DFT results

Calculations on SrPbO2 (space group Pmmn) with GGA-PBEsol yield a formation energy of -1.86 eV per atom.

With DFT-LDA, we obtain for Ti3SSe3Te2 (space group P3m1) a formation energy of -1.05 eV per atom.

With r2SCAN+D4, we obtain for SiSe2F5 (space group C2/m) (remark: doubtful: it includes the strain energy of another functional's geometry) a formation energy of -2.34 eV per atom.

Calculations on CuLaO2 (space group P6_3/mmc) with DFT-LDA yield a computed band gap of 2.44 eV.

With N12-SX, we obtain for GaSc3N4 (space group Cmmm) ((010)-plane biaxial strain: -1%) a computed band gap of 1.57 eV.

With HISS, we obtain for Al5P4Sb (space group I-4) a bulk modulus of 87 GPa.

With GGA-PBEsol, we obtain for MoTiZr (space group P3m1) a density of states within about 0.2 eV of the Fermi level of 0.995 states/eV per atom, a mean Fermi velocity of 2.818 10⁵ m/s, a shear modulus (Hill average) of 33.21 GPa, a Young's modulus (Hill average) of 92.50 GPa, an elastic constant C11 of 187.2 GPa and an elastic constant C12 of 152.1 GPa.

With DD-r2SCANH, we obtain for C2F6S (space group P2_1/m) (at a pressure of 2 GPa) a computed smallest direct gap of 9.715 eV.

With PET-OMAD-S (machine-learned potential), we obtain for BaMgLi2V2O8 (space group P-3) a lowest optical phonon at the zone centre (negative if imaginary) of 91.74 cm⁻¹.

With HSE, we obtain for NbTaMg4N6 (space group Cm) ((100)-plane biaxial strain: +2.4%) a computed band gap of 3.87 eV.

With GGA-PBEsol, we obtain for Mg2Si2PSbAs2 (space group C2) (+3% biaxial strain in the (001) plane, other dimensions held) a lowest optical phonon at the zone centre (negative if imaginary) of 73.64 cm⁻¹.

Calculations on AuZrBr6 (space group P-1) with r2SCAN+D3(BJ) yield a lowest optical phonon at the zone centre (negative if imaginary) of 37.49 cm⁻¹.

With r²SCAN, we obtain for SrAuO2 (space group C2/m) a formation energy of -1.69 eV per atom.

Calculations on ZnAuYLa (space group P4mm) with N12 yield a bulk modulus of 66 GPa.

Calculations on Zn4ScCa (space group Pmmm) ((001)-plane biaxial strain: -2%) with vdW-DF2 yield a density of states within about 0.2 eV of the Fermi level of 0.645 states/eV per atom, an energy relative to the unstrained cell of 5.759 meV/atom and a mean in-plane stress, positive in tension of -2.147 GPa.

Calculations on Li2SiS3 (space group Cmc2_1) (at a pressure of 2 GPa) with r2SCAN+D3(BJ) (remark: without LO-TO splitting) yield a highest zone-center phonon of 612 cm⁻¹.

With PET-OMat-S+D3(BJ) (machine-learned potential), we obtain for KYSe2 (space group P-3m1) a mean lattice thermal conductivity at 300 K of 4.197 W/(m K), a lattice thermal conductivity across the c axis at 300 K of 5.232 W/(m K), a lattice thermal conductivity along the c axis at 300 K of 2.128 W/(m K) and a mean lattice thermal conductivity at 300 K with a single isotope of each element of 4.278 W/(m K).

With vdW-DF2, we obtain for Pd3Nb2 (space group Immm) a formation energy of -0.29 eV per atom.

Calculations on NaAg3ZrSe4 (space group P-43m) (+2% biaxial strain in the (111) plane) with DFT-LDA yield a volume of 26.1 Å³ per atom.

With r2SCAN+D3(BJ), we obtain for SnPtS4 (space group P3m1) (1 + 1 superlattice) an electron effective mass of 0.53 electron masses.

With r²SCAN, we obtain for MgNi2FeN (space group P4/mmm) a density of states within about 0.4 eV of the Fermi level of 0.505 states/eV per atom, a spin polarisation near the Fermi level of -29.91 %, a highest zone-centre vibration of the computed cell of 730.6 cm⁻¹ and a largest spin moment on one atom of 2.468 μB.

With optB86b-vdW, we obtain for GaCdPdBa (space group R3m) a density of states within about 0.2 eV of the Fermi level of 0.638 states/eV per atom and a mean Fermi velocity of 4.607 10⁵ m/s.

Calculations on In2Ni3Ge (space group P6/mmm) with DFT-LDA (remark: without LO-TO splitting) yield a highest zone-center phonon of 315 cm⁻¹.

Calculations on Au2CaSi2 (space group I4/mmm) with r2SCAN+rVV10 yield a formation energy of -0.52 eV per atom.

With GFN1-xTB (tight binding), we obtain for GeSi5 (space group I-4m2) a volume of 22.3 Å³ per atom.

With PET-OMat-S (machine-learned potential), we obtain for half-Heusler PdScSb ((001)-plane biaxial strain: +1%) an energy relative to the unstrained cell of 1.970 meV/atom and a mean in-plane stress, positive in tension of 1.448 GPa.

Calculations on CuNaC2 (space group P4/mmm) ((110)-plane biaxial strain: +1%) with r²SCAN yield a lowest optical phonon at the zone centre (negative if imaginary) of 98.32 cm⁻¹.

Calculations on Ag2ZnSnS4 (space group I-42m) with DFT-LDA yield a volume of 21.9 Å³ per atom.

With GGA-PBEsol, we obtain for Cd2GeSiN4 (space group I-4) a lowest optical phonon at the zone centre (negative if imaginary) of 120.4 cm⁻¹, a mean electronic relative permittivity of 6.254, a long-wavelength refractive index (mean over directions) of 2.501 and a birefringence (extraordinary less ordinary index) of -0.047.

With r²SCAN, we obtain for AgZn2GaSe4 (space group I-42m) a volume of 23.8 Å³ per atom.

Calculations on Zn2Hg2Se3Te (space group Cm) ((001)-plane biaxial strain: +2.4%) with r²SCAN yield a longest distance from Se to its first shell of neighbours of 2.712 Å and a strain normal to the (001) plane of -2.800 %.

Calculations on VCoSi (space group F-43m) (+0.8% biaxial strain in the (001) plane) with PET-OMat-S (machine-learned potential) yield an energy relative to the unstrained cell of 1.724 meV/atom and a mean in-plane stress, positive in tension of 2.619 GPa.